Simulation summary

Calculations on a complex of the oxygen self-interstitial and substitutional titanium on the hafnium site in ferroelectric orthorhombic HfO₂ (charge -1, spin 1/2, about C1 symmetry, nucleus: Hf with 8 O at 2.05 to 2.39 Å, 4.37 Å from the atom with the most spin) with DD-PBE0 on HSE06 geometries (remark: this charge is never the stable one; the electron may be partly the host's own; the isotropic part lacks core polarization) yield an isotropic ¹⁷⁷Hf hyperfine coupling a of 0.61 MHz and an axial ¹⁷⁷Hf hyperfine coupling b (A∥ = a + 2b) of 2.51 MHz.